DFT results

r²SCAN+U gives the aluminum molybdenum oxide AlMoO3 in No. 194 a largest atom-resolved magnetic moment of 1.80 μ_B, a μ_0M of 0.00 T and a magnetic energy difference ΔE = E_other − E_FM (lowest-energy other order) of -77 meV per magnetic atom. r2SCAN predicts that GdB2C in No. 51 has a largest atom-resolved magnetic moment of 6.92 μ_B, a μ_0M of 0.00 T, an unsigned degree of spin polarisation at E_F of 0.0 % and a magnetic energy difference ΔE = E_other − E_FM (lowest-energy other order) of -10 meV per magnetic atom. PBE gives the cesium gadolinium sulfide Cs5GdS4 in No. 105 a magnetic moment of 0.7 μB per atom. r2SCAN predicts that the zinc iridium sulfide ZnIr2S4 in No. 227 has a modulus of rigidity of 55 GPa and a tensile modulus of 144 GPa. PBEsol predicts that the aluminum vanadium oxide AlVO4 in No. 2 has a computed smallest direct gap of 3.16 eV. r²SCAN linear response gives the rubidium manganese gold arsenide Rb2Mn4AuAs3 in No. 123 a θ_CW (linear response) of -2508 K. HSE06 predicts that Li4SiO4 in No. 8 has a computed bandgap of 7.2 eV. HSE06 gives Ba4NF5 in No. 10 a magnetic moment of 0.0 μB per atom. PBE gives K2NiH7 in R-3m a formation energy per atom of -0.2 eV/atom. PBEsol gives Ba3Lu2O6 in R-3c an atomic volume of 17 Å³ per atom. r²SCAN+rVV10 gives NiAs-type MgPo a formation energy per atom of -0.7 eV/atom. r2SCAN gives intermetallic Ca6Ni23 in No. 225 a computed bandgap of 0.0 eV.